Formula & Symmetry & Case & Functional & Remark & Result \\
\hline
Nb$_{7}$BaO$_{9}$ & P4/mmm, tetragonal & Ga substitutional on Nb (GaNb) (site 3 of 3), sublattice concentration 1/14 & r2SCAN meta-GGA & - & density of states within about 0.4 eV of the Fermi energy 0.231 states/eV per atom \\
Mn2AlSi & P4/mmm & Sb substituting for Si, 1 in 8 & r2SCAN meta-GGA & - & density of states within about 0.4 eV of the Fermi energy 0.750 states/eV per atom; degree of spin polarisation around E$_{F}$ -77.71 %; net magnetic moment of the simulation cell (spin only) 20.84 Bohr magnetons; largest local magnetic moment (spin contribution) 1.577 Bohr magnetons \\
Zr2Ta2Se7S & P-3m1 & middle pair & rVV10 & - & density of states within about 0.4 eV of the Fermi energy 0.400 states/eV per atom \\
RuB2 & Pmmn & Ca substituting for Ru, 1 in 8 & DFT-LDA & - & density of states within about 0.4 eV of the Fermi energy 0.290 states/eV per atom \\
ZnAg$_{2}$GeTe$_{4}$ & I$\bar{4}$2m, tetragonal & - & TASK & - & density of states within about 0.4 eV of the Fermi energy 0.073 states/eV per atom \\
Al$_{4}$Ca & I4/mmm, tetragonal & - & HSE06 hybrid DFT & - & density of states within about 0.4 eV of the Fermi energy 0.271 states/eV per atom \\
Sn$_{6}$GaBa$_{2}$ & Fm$\bar{3}$m, cubic & - & DFT (PBEsol) & - & density of states within about 0.4 eV of the Fermi energy 0.529 states/eV per atom \\
Hf2PSe2 & C2/m & - & rev-vdW-DF2 & - & density of states within about 0.4 eV of the Fermi energy 0.283 states/eV per atom \\
Rh$_{3}$CaO$_{4}$ & Pm$\bar{3}$n, cubic & neutral Ca on the Rh site (CaRh), simulation box of 32 atoms & revTPSS & - & density of states within about 0.4 eV of the Fermi energy 0.765 states/eV per atom \\
MoPt3 & Pmmm & Ni substituting for Pt (next to 4 Mo and 8 Pt), 4.17% Ni & HSE03 & doubtful: the cells may differ in a second way, such as a distortion that only some of them made, so their differences needn't come from the stated change & density of states within about 0.4 eV of the Fermi energy 0.607 states/eV per atom \\
CaLa3Se4 & Pm-3m & - & MVS & - & density of states within about 0.4 eV of the Fermi energy 0.504 states/eV per atom \\
AlNiRu$_{2}$Ti$_{2}$ & P3m1, trigonal & neutral vacant Ru site (VRu) (next to 3 Al, 3 Ni, 3 Ru and 5 Ti), simulation box of 36 atoms & r2SCAN meta-GGA & - & density of states within about 0.4 eV of the Fermi energy 0.660 states/eV per atom \\
Sc5Co2Ag & Fmmm & Pd substituting for Ag, 1 in 4 & vdW-DF3-opt1 & - & density of states within about 0.4 eV of the Fermi energy 0.990 states/eV per atom \\
TiPt8 & I4/mmm & Li substituting for Pt (next to 11 Pt and 1 Ti), 12.5% Li & r2SCAN meta-GGA & - & density of states within about 0.4 eV of the Fermi energy 0.625 states/eV per atom \\
RhRu$_{3}$Y$_{4}$ & P4/mmm, tetragonal & neutral Rh on the Ru site (RhRu) (site 1 of 3), simulation box of 32 atoms & HLE17 & - & density of states within about 0.4 eV of the Fermi energy 0.559 states/eV per atom \\
Ti$_{4}$HfC$_{2}$N$_{3}$ & R3m, rhombohedral & Nb substitutional on Ti (NbTi) (site 3 of 4), sublattice concentration 1/16 & r2SCAN meta-GGA & - & density of states within about 0.4 eV of the Fermi energy 0.338 states/eV per atom \\
La2Ni4GeSi3 & P-4m2 & neutral La-on-Ni antisite (site 2 of 3), 30-atom cell & DFT-LDA & - & density of states within about 0.4 eV of the Fermi energy 0.528 states/eV per atom \\
GaCuHf & P$\bar{6}$2m, hexagonal & - & r2SCAN+SOC & - & density of states within about 0.4 eV of the Fermi energy 0.297 states/eV per atom \\
BiPdTe & P2$_{1}$3, cubic & - & r2SCAN+SOC & - & density of states within about 0.4 eV of the Fermi energy 0.452 states/eV per atom \\
Ni$_{5}$Si$_{2}$ & Cccm, orthorhombic & - & DFT (PBEsol) & - & density of states within about 0.4 eV of the Fermi energy 0.606 states/eV per atom; VRH shear modulus G 52.03 GPa; VRH-averaged elastic modulus E 144.8 GPa; Poisson's ratio (Hill) 0.391; speed of sound (longitudinal, polycrystalline) 6.152 km/s; transverse elastic wave velocity in the polycrystal 2.600 km/s \\
W3Ga & Pm-3n & - & LAK & - & density of states within about 0.4 eV of the Fermi energy 0.363 states/eV per atom \\
Ca2Rh3As & R-3m & neutral Ca vacancy, 24-atom cell & DFT (PBEsol) & - & density of states within about 0.4 eV of the Fermi energy 0.637 states/eV per atom \\
AuFe$_{2}$Hf$_{5}$ & I4/mcm, tetragonal & Nb substitutional on Hf (NbHf) (14-fold site), sublattice concentration 1/20 & HISS & - & density of states within about 0.4 eV of the Fermi energy 0.523 states/eV per atom \\
YB & Cmcm, orthorhombic & - & DFT-LDA & - & density of states within about 0.4 eV of the Fermi energy 0.684 states/eV per atom \\